Calculated properties

compound	space group	theory	lowest optical phonon frequency at Γ (imaginary shown as negative) [cm⁻¹]
tetragonal Ca3Ag2Al	P4/mmm, tetragonal	PBEsol	64.03